DFT results

ordered W0.75Mo0.25S2 (space group P-6m2, #187), under an applied pressure of 1.5 GPa
functional: PBE+D3(BJ)
change in volume: -2.526 %

ordered TaSi1.5Ge0.5C2 (space group P3m1, #156)
functional: SevenNet-l3i5 (machine-learned potential)
remark: doubtful: it includes the strain energy of another functional's geometry
energy of formation: -0.04 eV/atom

ordered Ta0.5Nb0.5P (space group Imm2, #44), under biaxial strain of -1% in the (010) plane
functional: DFT-LDA
lattice constant a: 3.261 Å
lattice constant b: 3.336 Å
lattice constant c: 11.14 Å
density: 9.205 g/cm³
mean distance to the nearest neighbour: 2.494 Å
shortest distance from Nb to its first shell of neighbours: 2.487 Å

A15 AuZr3
functional: DFT-LDA
density of states within about 0.2 eV of the Fermi level: 1.039 states/eV per atom

demicheleite-(Br) (BiSBr) (space group Pnma, #62)
functional: r2SCAN+rVV10
hole mass (harmonic mean over directions): 1.090 m_e

SnGaCuAg5 (space group Pmm2, #25), -0.75% uniaxial deformation along [100]
functional: revPBE+D3(BJ)
density of states within about 0.2 eV of the Fermi level: 0.262 states/eV per atom
energy relative to the unstrained cell: 0.267 meV/atom
uniaxial stress, positive in tension: -0.864 GPa

elpasolite AlNaK2F6, under biaxial strain of +2% in the (110) plane
functional: DFT (PBEsol)
static permittivity: 8.0

ordered In0.5Ga0.5S, 2D sheet, uniaxial strain of +3% in the sheet plane, transverse to the shortest primitive vector, no Poisson relaxation
functional: DFT (PBE)
remark: doubtful
ionization energy: 6.02 eV